| Crystal | System | Functional | Remark | Result |
|---|---|---|---|---|
| non-crystalline Al2O3 with 7.2 OH nm⁻², on which O-H* + MoO2Br2 → O-MoO2Br* + HBr has taken place | reaction MoO2Br* + H2 → MoHOBr(OH)*, 1.11 nm² cell, gas at 10 Pa | transition-state theory on HSE06-D3(BJ)//r2SCAN+rVV10 | not checked against measurements; one patch of a glass that a learned potential made; the product can fall back, so it assumes a further step that takes 1 s; the slab has a lower form; with estimated vibrations | log10 of net reaction events per site per second at 150 °C, disregarding competing reactions -16.2; log10 of net reaction events per site per second at 250 °C, disregarding competing reactions -14.3; log10 of net reaction events per site per second at 350 °C, disregarding competing reactions -13.8; log10 of net reaction events per site per second at 450 °C, disregarding competing reactions -13.5 |
| Cu(100) (clean surface) | reaction Ru(EtCp)2 → C14H17Ru* + H* (by C-H scission; Ru(EtCp)2 = bis(ethylcyclopentadienyl)ruthenium) at a full inhibitor layer of butanethiol (bound by BuSH → C4H9S* + ½ H2; 5.9 per nm²), 1.01 nm² cell, gas at 10 Pa | transition-state theory on r2SCAN+rVV10 | not checked against measurements; a surface atom is drawn up, over an unknown barrier; crowded by its periodic images; from a constrained structure, not a true saddle; its electronic state is in doubt; the final products' energy is unknown; with estimated vibrations | log10 of net reaction events per site per second at 150 °C, disregarding competing reactions -47.8; log10 of net reaction events per site per second at 250 °C, disregarding competing reactions -38.8; log10 of net reaction events per site per second at 350 °C, disregarding competing reactions -32.7 |
| hydroxylated monoclinic HfO2(-111) surface with 2.3 terminal and 2.3 bridging OH groups per nm² | reaction RuCp2 → Ru(C5H5)* + C5H5* (RuCp2 = bis(cyclopentadienyl)ruthenium), 1.31 nm² cell, gas at 10 Pa | transition-state theory on r2SCAN+rVV10 | this method missed its lab check on sticking probabilities; the adsorbed and transition states count from slightly different forms of the surface; the product can fall back, so it assumes a further step that takes 1 s; with estimated vibrations | log10 of net reaction events per site per second at 150 °C, disregarding competing reactions -20.4; log10 of net reaction events per site per second at 250 °C, disregarding competing reactions -19.0; log10 of net reaction events per site per second at 350 °C, disregarding competing reactions -18.0; log10 of net reaction events per site per second at 450 °C, disregarding competing reactions -17.3 |
| bare Ru(10-10) | reaction MoOCl4 → MoCl4* + O*, 0.92 nm² cell, gas at 10 Pa | transition-state theory on rev-vdW-DF2//r2SCAN+rVV10 | this method missed its lab check on sticking probabilities; a bond of the adsorbed molecule is much longer than in the gas; a higher saddle may lie on the way; its electronic state is in doubt; r2SCAN+rVV10's magnetism here may be an artefact; the product can fall back, so it assumes a further step that takes 1 s; with estimated vibrations | log10 of net reaction events per site per second at 150 °C, disregarding competing reactions 4.1; log10 of net reaction events per site per second at 250 °C, disregarding competing reactions 3.7; log10 of net reaction events per site per second at 350 °C, disregarding competing reactions 3.2; log10 of net reaction events per site per second at 450 °C, disregarding competing reactions 2.7 |
| Si(100)-(2×1) surface with one OH and one H per dimer and all OH groups aligned on one side of the row | reaction O-H* + HfCp(NMe2)3 → O-Hf(NMe2)3* + CpH (HfCp(NMe2)3 = (cyclopentadienyl)tris(dimethylamido)hafnium), 1.18 nm² cell, gas at 10 Pa | transition-state theory on ωB97M-V//r2SCAN+rVV10 | r2SCAN+rVV10 missed its lab check on sticking probabilities; a higher saddle may lie on the way; a lower path may exist; with estimated vibrations | log10 of net reaction events per site per second at 150 °C, disregarding competing reactions -5.1; log10 of net reaction events per site per second at 250 °C, disregarding competing reactions -4.7; log10 of net reaction events per site per second at 350 °C, disregarding competing reactions -4.5; log10 of net reaction events per site per second at 450 °C, disregarding competing reactions -4.2 |
| W(110) (clean surface) | reaction MoCl5 → MoCl4* + Cl* at a full inhibitor layer of octylphosphonic acid (bound by OctPO3H2 → PC8H18O3* + ½ H2; 5.4 per nm²), less one molecule per cell,, 1.48 nm² cell, gas at 10 Pa | transition-state theory on rev-vdW-DF2//r2SCAN+rVV10 | not checked against measurements; an inhibitor lifts off the surface, over an unknown barrier; from a constrained structure, not a true saddle; includes a rearrangement of the surface; other bonds change too; the adsorbed precursor is ionized, so this holds only at about one per cell; the inhibitors move aside, over an unknown barrier; the reference layer relaxed to a lower form; the top may be a constrained point on the way into the layer; the top may be too high; with estimated vibrations | log10 of net reaction events per site per second at 250 °C, disregarding competing reactions -1.9; log10 of net reaction events per site per second at 400 °C, disregarding competing reactions -1.7; log10 of net reaction events per site per second at 550 °C, disregarding competing reactions -1.6 |
| bare TiN(100) | reaction SiH3(NSi2H6) → SiH2(NSi2H6)* + H*, 1.16 nm² cell, gas at 10 Pa | transition-state theory on r2SCAN+rVV10 | this method missed its lab check on sticking probabilities; assumes that the H is carried off | log10 of net reaction events per site per second at 150 °C, disregarding competing reactions 2.0; log10 of net reaction events per site per second at 450 °C, disregarding competing reactions 3.0 |
| native oxide of Co metal (wurtzite CoO(0001) model, 5.7 bridging OH groups per nm²) | reaction HfCl4 → HfCl3* + Cl* at a full inhibitor layer of 3-hexyne (bound by hexyne + H* → C6H11*; 2.8 per nm²), less one molecule per cell,, 1.40 nm² cell, gas at 10 Pa | transition-state theory on HSE06-D3(BJ)//r2SCAN+rVV10 | not checked against measurements; the product can fall back, so it assumes a further step that takes 1 s; with estimated vibrations | log10 of net reaction events per site per second at 150 °C, disregarding competing reactions -1.8; log10 of net reaction events per site per second at 250 °C, disregarding competing reactions -1.2; log10 of net reaction events per site per second at 350 °C, disregarding competing reactions -0.8 |
| amorphous SiO2 surface with an OH density of 4.1 nm⁻² | reaction [C4H12NSi]* + Mo(MeCp)(CO)2(NO) → [C4H12NSi]Mo(MeCp)(CO)(NO)* + CO (Mo(MeCp)(CO)2(NO) = dicarbonyl(methylcyclopentadienyl)(nitrosyl)molybdenum) at a full inhibitor layer of bis(dimethylamino)dimethylsilane (bound by SiMe2(NMe2)2 + H* → SiC4H12N* + C2H7N; 2.1 per nm²), 1.45 nm² cell, gas at 10 Pa | transition-state theory on r2SCAN+rVV10 | not checked against measurements; an unconfirmed saddle; one patch of a glass that a learned potential made; the slab has a lower form; with estimated vibrations | log10 of net reaction events per site per second at 150 °C, disregarding competing reactions -15.1; log10 of net reaction events per site per second at 250 °C, disregarding competing reactions -12.4; log10 of net reaction events per site per second at 350 °C, disregarding competing reactions -10.6 |
| H-terminated Si0.5Ge0.5(100)-(2×1) (one H per dimer atom) | reaction Ge-H* + MoO2Cl2 → Ge-(MoO2Cl2·H)*, 1.22 nm² cell, gas at 10 Pa | transition-state theory on r2SCAN+rVV10 | this method missed its lab check on sticking probabilities; one random arrangement of the alloy; the product can fall back, so it assumes a further step that takes 1 s; with estimated vibrations | log10 of net reaction events per site per second at 150 °C, disregarding competing reactions -12.2; log10 of net reaction events per site per second at 250 °C, disregarding competing reactions -12.4; log10 of net reaction events per site per second at 350 °C, disregarding competing reactions -12.6; log10 of net reaction events per site per second at 450 °C, disregarding competing reactions -12.7 |
| Mo(110) (clean surface) | reaction Si(NCO)4 → Si(NCO)3* + NCO* at a full inhibitor layer of butanethiol (bound by BuSH → C4H9S* + ½ H2; 5.9 per nm²), 1.54 nm² cell, gas at 10 Pa | transition-state theory on r2SCAN+rVV10 | not checked against measurements; from a constrained structure, not a true saddle; the inhibitors move aside, over an unknown barrier; the top may be a constrained point on the way into the layer; with estimated vibrations | log10 of net reaction events per site per second at 150 °C, disregarding competing reactions -35.6; log10 of net reaction events per site per second at 250 °C, disregarding competing reactions -30.0; log10 of net reaction events per site per second at 350 °C, disregarding competing reactions -26.2 |
| amorphous MoO3 with 4.1 OH per nm² (a model of molybdenum's native oxide) | reaction O-H* + HfCl4 → O-HfCl3* + HCl at a full inhibitor layer of bis(dimethylamino)dimethylsilane (bound by SiMe2(NMe2)2 + H* → SiC4H12N* + C2H7N; 2.0 per nm²), less one molecule per cell,, 1.46 nm² cell, gas at 10 Pa | transition-state theory on r2SCAN+rVV10 | not checked against measurements; an unconfirmed saddle; one patch of a glass that a learned potential made; with estimated vibrations | log10 of net reaction events per site per second at 150 °C, disregarding competing reactions 4.2; log10 of net reaction events per site per second at 250 °C, disregarding competing reactions 4.1; log10 of net reaction events per site per second at 350 °C, disregarding competing reactions 4.0 |